Calculations on the (10-10) surface of YIrBi (space group P-62m) (13.1 Å film) with PBEsol yield a surface energy of 1.1 J/m².

Calculations on ordered Na0.125Li0.875 (space group Im-3m, #229) with r2SCAN yield a mean atomic volume of 23 A^3/atom.